Simulation summary

## clean w-ZnO(10-10), reaction ZnCl2* + DME(g) → ZnCl2(DME)* (DME = 1,2-dimethoxyethane) at a top Zn atom (originally bonded to 3 O), 1.34 nm² surface cell
RPBE//r2SCAN+rVV10 results
remark: not checked against measurements; a state may be metastable
ΔE_rxn for the ligand-uptake step: -0.12 eV

## bare (110) surface of rutile TiO2, reaction Ti(CF3COO)3* + CF3COOH(g) → Ti(CF3COO)4* + H* (on O) at a top Ti atom (originally bonded to 5 O), 1.15 nm² surface cell
RPBE//r2SCAN+rVV10 results
remark: not checked against measurements; a state may be metastable; crowded by its periodic images; sensitive to the slab's thickness
ΔE_rxn for the ligand-uptake step: 0.52 eV

## CuCl2(001), reaction Cu* + Cl* + C2H6(g) → Cu(C2H5)* + HCl(g) at a top Cu atom (originally bonded to 4 Cl), 1.67 nm² cell
RPBE//r2SCAN+rVV10 results
remark: not checked against measurements; a lower magnetic state may exist; a state may be metastable; an electron also moves, which the equation doesn't show; its electronic state is in doubt
ΔE_rxn for the ligand-uptake step: 1.20 eV

## amorphous HfO2 with 6.7 F per nm², reaction HfH2* + F* + SiH4(g) → HfH3* + SiH3F(g) at a top Hf atom (originally bonded to 5 F and 1 O), 1.19 nm² cell
HSE06-D3(BJ)//r2SCAN+rVV10 results
remark: not checked against measurements; one patch of a glass that a learned potential made; the surface is metastable, as it has a lower form
ΔE_rxn for the ligand-uptake step: 0.87 eV

## clean In2O3(111) surface of the bixbyite phase, reaction InCl3(PMe3)* + PMe3(g) → InCl3(PMe3)2* at a top In atom (originally bonded to 5 O), 1.78 nm² surface cell
HSE06-D3(BJ)//r2SCAN+rVV10 results
remark: not checked against measurements; a state may be metastable
ΔE_rxn for the ligand-uptake step: -1.18 eV

## GaF3(01-12) at its fivefold site, reaction GaI* + F* + SiI4(g) → GaI2* + SiFI3(g) at a top Ga atom (originally bonded to 5 F), 2.01 nm² cell
rev-vdW-DF2//r2SCAN+rVV10 results
remark: not checked against measurements; a state may be metastable
ΔE_rxn for the ligand-uptake step: -0.43 eV

## α-AlF3(01-12) with an added AlF3 monomer, reaction Al* + PMe3(g) → Al(PMe3)* at the added Al atom (originally bonded to 5 F), 1.92 nm² surface cell
rev-vdW-DF2//r2SCAN+rVV10 results
remark: not checked against measurements; a state may be metastable
ΔE_rxn for the ligand-uptake step: -0.91 eV

## fluorinated β-Ga2O3(010), with 11.6 F per nm², reaction Ga(CH3COO)2* + F* + CH3COOH(g) → Ga(CH3COO)3* + HF(g) at a top Ga atom (originally bonded to 3 F and 2 O), 1.37 nm² cell
rev-vdW-DF2//r2SCAN+rVV10 results
remark: not checked against measurements; a state may be metastable; the surface is metastable, as it has a lower form
ΔE_rxn for the ligand-uptake step: 0.35 eV

## amorphous HfF4, reaction HfI* + F* + SiI4(g) → HfI2* + SiFI3(g) at a top Hf atom (originally bonded to 6 F), 1.39 nm² cell
ωB97M-V//r2SCAN+rVV10 results
remark: not checked against measurements; one site of one small amorphous model
ΔE_rxn for the ligand-uptake step: -0.15 eV

## fluorine-passivated α-Al2O3(0001) with 10.2 fluorine atoms per nm², reaction Al(NMe2)* + F* + HNMe2(g) → Al(NMe2)2* + HF(g) at a top Al atom (originally bonded to 3 F and 3 O), rebuilt surface geometry, in-plane cell area 1.37 nm²
rev-vdW-DF2//r2SCAN+rVV10 results
remark: not checked against measurements; the starting site has a lower form; the surface has many rebuilt forms, and lower ones may exist
ΔE_rxn for the ligand-uptake step: 0.51 eV

## m-ZrO2(-111) fluorinated to 18.0 F per nm², reaction ZrH3* + F* + H2(g) → ZrH4* + HF(g) at a top Zr atom (originally bonded to already come out onto the surface, 6.4 Å from its site, and has 6 F), rebuilt surface geometry, in-plane cell area 1.33 nm²
RPBE//r2SCAN+rVV10 results
remark: not checked against measurements; includes a rearrangement of the surface; the surface has many rebuilt forms, and lower ones may exist; the surface is metastable, as it has a lower form
ΔE_rxn for the ligand-uptake step: 2.00 eV

## ScF3(100), fivefold site, reaction Sc(NMe2)* + F* + HNMe2(g) → Sc(NMe2)2* + HF(g) at a top Sc atom (originally bonded to 5 F), 1.62 nm² surface cell
ωB97M-V//r2SCAN+rVV10 results
remark: not checked against measurements; a state may be metastable
ΔE_rxn for the ligand-uptake step: 1.53 eV

## Ir(111) with an adatom, reaction Ir(hfac)* + Hhfac(g) → Ir(hfac)2* + 0.5 H2(g) at the added Ir atom (originally bonded to 3 Ir), 1.59 nm² cell
rev-vdW-DF2//r2SCAN+rVV10 results
remark: not checked against measurements
ΔE_rxn for the ligand-uptake step: -1.48 eV

## β-ZrF4 (-111) surface, reaction Zr(CH3)3* + F* + CH4(g) → Zr(CH3)4* + HF(g) at a top Zr atom (originally bonded to 6 F), 1.80 nm² surface cell
HSE06-D3(BJ)//r2SCAN+rVV10 results
remark: not checked against measurements
ΔE_rxn for the ligand-uptake step: 3.55 eV

## adsorbate-free CuO(111), reaction Cu* + Hhfac(g) → Cu(hfac)* + H* (on O) at a top Cu atom (originally bonded to 3 O), 1.39 nm² surface cell
RPBE//r2SCAN+rVV10 results
remark: not checked against measurements; its electronic state is in doubt; r2SCAN+rVV10 distorts this crystal's cell
ΔE_rxn for the ligand-uptake step: -0.08 eV

## GaN(0001), with three F for every four top Ga atoms, reaction GaCl* + F* + HCl(g) → GaCl2* + HF(g) at a top Ga atom (originally bonded to 3 N and 3 F), 1.40 nm² surface cell
HSE06-D3(BJ)//r2SCAN+rVV10 results
remark: not checked against measurements; the polar slab has an unscreened field
ΔE_rxn for the ligand-uptake step: -0.55 eV

## clean Sc2O3(111) surface of the bixbyite phase, reaction Sc* + Hacac(g) → Sc(acac)* + H* (on O) at a top Sc atom (originally bonded to 5 O), 1.67 nm² surface cell
HSE06-D3(BJ)//r2SCAN+rVV10 results
remark: not checked against measurements; a state may be metastable
ΔE_rxn for the ligand-uptake step: -2.38 eV

## InF3 (01-12) surface, reaction In* + F* + CH4(g) → In(CH3)* + HF(g) at a top In atom (originally bonded to 6 F), 1.17 nm² surface cell
rev-vdW-DF2//r2SCAN+rVV10 results
remark: not checked against measurements
ΔE_rxn for the ligand-uptake step: 1.35 eV

## ZnF2 (110) surface, reaction ZnCl* + F* + SiCl4(g) → ZnCl2* + SiFCl3(g) at a top Zn atom (originally bonded to 5 F), 1.65 nm² surface cell
rev-vdW-DF2//r2SCAN+rVV10 results
remark: not checked against measurements; a state may be metastable
ΔE_rxn for the ligand-uptake step: -0.74 eV

## CdF2 (111) surface, reaction Cd* + F* + Hhfac(g) → Cd(hfac)* + HF(g) at a top Cd atom (originally bonded to 7 F), 1.50 nm² surface cell
HSE06-D3(BJ)//r2SCAN+rVV10 results
remark: not checked against measurements
ΔE_rxn for the ligand-uptake step: -0.06 eV

## adsorbate-free Cu2O(111), reaction Cu* + Hhfac(g) → Cu(hfac)* + H* (on O) at a top Cu atom (originally bonded to 1 O), 1.24 nm² surface cell
r2SCAN+rVV10 results
remark: not checked against measurements
ΔE_rxn for the ligand-uptake step: -1.71 eV

## alpha-cristobalite SiO2 (101) surface bearing 4.9 F per square nanometre, reaction Si* + F* + SiH4(g) → SiH* + SiH3F(g) at a top Si atom (originally bonded to 3 O and 1 F), 1.63 nm² surface cell
rev-vdW-DF2//r2SCAN+rVV10 results
remark: not checked against measurements
ΔE_rxn for the ligand-uptake step: 0.21 eV

## NiCl2(10-14), reaction Ni(dmae)* + Cl* + Hdmae(g) → Ni(dmae)2* + HCl(g) (dmae = 2-dimethylaminoethoxide) at a top Ni atom (originally bonded to 5 Cl), 1.44 nm² cell
rev-vdW-DF2//r2SCAN+rVV10 results
remark: not checked against measurements
ΔE_rxn for the ligand-uptake step: -0.21 eV

## fluorinated bixbyite Y2O3(111), with 3.1 F per nm², reaction Y(acac)2* + F* + Sn(acac)2(g) → Y(acac)3* + SnF(acac)(g) at a top Y atom (originally bonded to 3 O and 3 F), 1.94 nm² cell
ωB97M-V//r2SCAN+rVV10 results
remark: not checked against measurements; a state may be metastable
ΔE_rxn for the ligand-uptake step: 0.37 eV